DFT results

alpha-calcium fluoride, hydrogen–oxygen complex (H_i–O_F), in the q = 0 charge state by r2SCAN meta-GGA (remark: such values missed their lab check, which had only other elements) => ΔEB(Ca 2p) relative to the perfect crystal (initial state, mean of 3 atoms 2.3 Å from the defect centre) -0.08 eV, ΔEB(F 1s) relative to the perfect crystal (initial state, mean of 3 atoms 2.5 Å from the defect centre) -0.11 eV, initial-state Ca 2p core-level shift ΔEB with respect to the perfect crystal for the atom at 2.9 Å from the defect centre 0.10 eV, ΔEB(F 1s) relative to the perfect crystal (initial state, mean of 3 atoms 3.1 Å from the defect centre) 0.01 eV, ΔEB(F 1s) relative to the perfect crystal (initial state, mean of 3 atoms 3.4 Å from the defect centre) -0.01 eV, initial-state Ca 2p core-level shift ΔEB with respect to the perfect crystal for the atom at 4.0 Å from the defect centre -0.02 eV